DFT results

At the HISS level, PdInSn (No. 131) shows an atomic volume of 21.9 Å^3/atom.